1. Zn2Mn3Ge5 (Amm2, #38): r2SCAN density 6.10 g/cm³, energy above competing phases 54 meV/atom, cohesive energy 3.25 eV/atom, states at Fermi level 0.29 per eV per atom
2. WTi2O6 (P21/m, #11): r²SCAN+U density 5.20 g/cm³, energy above competing phases 169 meV/atom
3. VSb3S6 (Cmcm, #63): r²SCAN+rVV10 density 3.90 g/cm³, energy above competing phases 177 meV/atom, cohesive energy 3.56 eV/atom
4. Cu2GeSb2S6 (P1, #1), no spin: optB86b-vdW density 4.06 g/cm³